Simulation summary

crystal, space group, method, bulk elastic modulus [GPa]
HfZrNbN3, P6_3mc, PBEsol, 292
CsRb2LaI6, R3, PET-MAD-S 1.6+D3(BJ) (machine-learned potential), 10
BeMgGeTe4, I-4, PBEsol, 33
CaYRh4, F-43m, PBEsol, 158